DFT results

Task: estimate the DFT-PBEsol result for the (010) MoRuAl4 surface [Cmmm, No. 65] (slab thickness = 16.9 Å).
Answer: work function 3.84 eV

Q: What does TASK give for the (10-11) hexagonal close-packed Ni surface (slab thickness = 9.4 Å)?
A: The work function is 4.50 eV.
In experiments on Ni (Fm-3m), the work function is 5.03 eV (Richardson value with A = 1380 A/cm2K2, thermionic emission).

Q: What does r2SCAN+rVV10 give for the (0001) surface of Ir2CoAl4 [R-3m] (6.6 Å film)?
A: The work function is 4.49 eV.

Task: estimate the r2SCAN+D3(BJ)-ATM result for the (010) FrRbO4 surface [C2/m, No. 12] (slab thickness = 8.5 Å).
Answer: work function 3.66 eV

Task: estimate the DFT-r2SCAN result for the (10-10) SrPdIn surface [P-62m, No. 189] (slab thickness = 6.5 Å).
Answer: work function 2.56 eV

Q: What does r2SCAN+D3(BJ)+SOC give for the (11-20) surface of SrCuGe [P-6m2] (10.4 Å film)?
A: The work function is 3.37 eV.

Q: What does DFT-PBEsol give for a (010) film of TiW2NbO8 (about 10 Å thick (on the ordered crystal's own axes))?
A: The work function is 4.92 eV.

Task: estimate the DFT-r2SCAN result for a thin (010)-oriented layer of Y2NiGe (ca. 8 Å thick, in the ordered crystal's own setting).
Answer: work function 3.22 eV

Q: What does DFT-HSE06 give for the (110) AgSn surface [I4/m, No. 87] (slab thickness = 22.5 Å)?
A: The work function is 4.22 eV.

Q: What does DFT-HSE06 give for the (101) ordered Ti2Ge0.5Si0.5 surface [P4/mcc, No. 124] (slab thickness = 3.9 Å)?
A: The work function is 3.81 eV.

Task: estimate the HSE12s result for the (001) Ba2Ca3Ag2 surface [C2/m, No. 12] (slab thickness = 8.8 Å).
Answer: work function 2.77 eV

Q: What does DFT-PBEsol give for the (100) HfSnSe2Te2 surface [C2/m, No. 12] (slab thickness = 12.5 Å)?
A: The work function is 5.44 eV.

Q: What does DFT-r2SCAN give for the (110) ordered Hf0.2Ti0.8C surface [I4/mmm, No. 139] (slab thickness = 6.6 Å)?
A: The work function is 4.22 eV.

Task: estimate the DFT-HSE06 result for the (001) surface of FePd3Au [C2/c] (4.5 Å film).
Answer: work function 5.01 eV

Q: What does MGGAC give for the (101) Ti3Ir2Pd surface [P4/mmm, No. 123] (slab thickness = 11.1 Å)?
A: The work function is 4.18 eV.

Task: estimate the DFT-r2SCAN result for the (101) Fe4Pt5Ni4 surface [I4/m, No. 87] (slab thickness = 10.3 Å).
Answer: work function 4.70 eV

Task: estimate the vdW-DF3-opt2 result for the (001) ZrCuSi surface [Pnma, No. 62] (slab thickness = 14.4 Å).
Answer: work function 3.68 eV

Q: What does HSE12s give for a thin (100)-oriented layer of La3GeN (~10 Å thick, indexed on the ordered crystal's axes, outermost La replaced by Lu) (remark: doubtful: this k-mesh is coarse for a metal)?
A: The work function is 2.31 eV.

Task: estimate the HSE03 result for the (11-20) ZrPdAg surface [P6_3/mmc, No. 194] (slab thickness = 9.4 Å).
Answer: work function 4.00 eV

Task: estimate the HSE03+SOC result for the (010) surface of NiSbAs [Pmn21] (9.8 Å film).
Answer: work function 4.57 eV

Q: What does DFT-HSE06 give for the (110) surface of FeCo2Ga [Fm-3m] (4.0 Å film) (remark: doubtful)?
A: The work function is 4.34 eV.

Q: What does HLE17 give for the (001) ordered Hf0.5Ti0.5N surface [I4_1/amd, No. 141] (slab thickness = 4.4 Å) (remark: doubtful: the run may have ended in a false, metastable or unconverged electronic or spin state)?
A: The work function is 2.67 eV.

Q: What does DFT-PBEsol give for the (11-20) RuCo3Ni3 surface [R3m, No. 160] (slab thickness = 6.3 Å)?
A: The work function is 4.62 eV.

Task: estimate the DFT (LDA) result for the (001) NiPt surface [I4_1/amd, No. 141] (slab thickness = 9.5 Å).
Answer: work function 5.77 eV